Computed values

1. trigonal GaAlSb₂ [P3m1], -1.5% biaxial strain in the (11-20) plane: PBE lowest optical phonon at the zone centre (negative if imaginary) 37.98 cm⁻¹